| Formula | Space group | System | Theory | Remark | Result |
|---|---|---|---|---|---|
| RbGdO2 | R-3m | - | DFT-HSE06 | - | calculated E_g 5.0 eV |
| chalcopyrite BeSnAs2 | I-42d | - | py-sc-fermi, on r²SCAN's energies with HSE06's band edges | - | electron chemical potential at 700 K measured from the top of the valence band 0.30 eV; log10 of the free hole concentration in cm⁻³ at 700 K 17.6 |
| Nb3C2 | Fddd | - | DFT-r2SCAN | - | shear modulus 120 GPa; Young modulus 307 GPa |
| TiV4W | C2/m | (011) slab | DFT-r2SCAN | - | surface formation energy 2.7 J/m^2 |
| PuPt5 | P6/mmm | (10-10) slab | DFT-r2SCAN | on the PuPt side of (10−10), S next to Pt and Pu, H to Pt | r2SCAN final-state (FS) energy of H2S split into neighbouring adsorbates -3.21 eV |
| Na2HgSiTe4 | C2 | - | DFT-HSE06 | - | calculated E_g 2.0 eV |
| Ni2MnGe | I4/mmm | (112) slab, slab: large | DFT-r2SCAN | - | r²SCAN adsorption energy of H -0.75 eV; r²SCAN adsorption energy of Cl -1.53 eV; r2SCAN-calculated ΔΔE_ads(H − Cl) 0.78 eV |
| Pd4Cu3 | C2/m | (40-1) surface | DFT-r2SCAN | - | surface formation energy 1.6 J/m^2 |